We ran PET-OMAD-S (machine-learned potential) on SrBiAsO6 (space group P312) and found that its atomic volume is 14.3 Å³/atom.

When MgBaSe2 (space group Pmmn) is calculated with LDA, the atomic volume is 27.2 Å³/atom.